Computed values

A platinum-for-gallium substitution in GaN (charge +2, spin 1/2, about Cs symmetry, nucleus: N with 4 Ga at 1.92 to 1.96 Å, 4.91 Å from the atom with the most spin, mean of 2 alike) was studied in hybrid DFT (HSE06), where its principal component of A(¹⁴N) with the smallest absolute value equals 2.14 MHz, its principal component of A(¹⁴N) with the second-largest magnitude equals 2.15 MHz, its largest-magnitude principal value of the ¹⁴N hyperfine tensor equals 6.14 MHz and its core-polarization contribution to the ¹⁴N isotropic hyperfine coupling constant equals -1.30 MHz.

A cobalt-for-boron substitution in cubic BN (charge 0, spin 1, about Cs symmetry, nucleus: N with 3 B at 1.51 to 1.55 Å and 1 Co at 1.77 Å, 1.77 Å from the atom with the most spin) was studied in hybrid DFT (HSE06), where its principal component of A(¹⁴N) with the smallest absolute value equals 1.04 MHz, its principal component of A(¹⁴N) with the second-largest magnitude equals -2.14 MHz, its largest-magnitude principal value of the ¹⁴N hyperfine tensor equals 3.27 MHz and its core-polarization contribution to the ¹⁴N isotropic hyperfine coupling constant equals -0.13 MHz.

Within hybrid DFT (HSE06), a beryllium–nitrogen defect pair (Be_C–N_C) in C (Fd-3m, no. 227) (charge 0, spin 1/2, about Cs symmetry, nucleus: N with 3 C at 1.50 to 1.51 Å and 1 Be at 1.62 Å, part of the defect, 2.75 Å from the atom with the most spin) is found to have a principal component of A(¹⁴N) with the smallest absolute value of -0.67 MHz, a principal component of A(¹⁴N) with the second-largest magnitude of -1.73 MHz, a largest-magnitude principal value of the ¹⁴N hyperfine tensor of -1.88 MHz and a core-polarization contribution to the ¹⁴N isotropic hyperfine coupling constant of -0.17 MHz.

Within hybrid DFT (HSE06), a beryllium–titanium defect pair (Be_Al–Ti_Al) in AlN (charge -1, spin 1/2, about Cs symmetry, nucleus: N with 3 Al at 1.87 Å and 1 Ti at 2.14 Å, 2.14 Å from the atom with the most spin) is found to have a principal component of A(¹⁴N) with the smallest absolute value of -0.97 MHz, a principal component of A(¹⁴N) with the second-largest magnitude of -4.08 MHz, a largest-magnitude principal value of the ¹⁴N hyperfine tensor of -4.28 MHz and a core-polarization contribution to the ¹⁴N isotropic hyperfine coupling constant of -0.22 MHz.

A silver-for-silicon substitution in beta-Si3N4 (P6_3/m, no. 176) (charge +1, spin 2, about Cs symmetry, nucleus: N with 2 Si at 1.69 to 1.71 Å and 1 Ag at 2.02 Å, 3.35 Å from the atom with the most spin, mean of 2 alike) was studied in hybrid DFT (HSE06) (remark: the ground state is unsure), where its principal component of A(¹⁴N) with the smallest absolute value equals -1.07 MHz, its principal component of A(¹⁴N) with the second-largest magnitude equals 2.36 MHz, its largest-magnitude principal value of the ¹⁴N hyperfine tensor equals 17.5 MHz and its core-polarization contribution to the ¹⁴N isotropic hyperfine coupling constant equals -7.32 MHz.

Within hybrid DFT (HSE06), a nitrogen–vacancy defect pair (N_O–v_O) in hexagonal La2O3 (P-3m1, no. 164) (charge 0, spin 1/2, on the O site with 6 La at a mean 2.73 Å and the O site with 4 La at a mean 2.39 Å, about Cs symmetry, nucleus: N with 4 La at 2.33 to 2.41 Å, part of the defect, 4.62 Å from the atom with the most spin) is found to have a principal component of A(¹⁴N) with the smallest absolute value of 0.48 MHz, a principal component of A(¹⁴N) with the second-largest magnitude of 0.59 MHz, a largest-magnitude principal value of the ¹⁴N hyperfine tensor of 1.51 MHz and a core-polarization contribution to the ¹⁴N isotropic hyperfine coupling constant of -0.10 MHz.